First-principles data

According to PET-OMat-S (machine-learned potential), KLaZr2Se6 (#123) has a formation energy of -1.35 eV/atom. According to DFT-HSE06, a sheet of ordered Hf0.5Ti0.5AsBr has a theoretical band gap of 2.04 eV. According to HSE06@PBE, ordered Ba0.5Sr0.5HfO3 (#123) (uniaxial [110] strain of +2%) (remark: doubtful: the cells may differ in a second way, such as a distortion that only some of them made, so their differences needn't come from the stated change) has a theoretical smallest direct gap of 5.572 eV. At the DFT-r2SCAN level, PtCu2O4 (I41/a) shows a density of states within about 0.4 eV of the Fermi level of 0.511 states/eV per atom.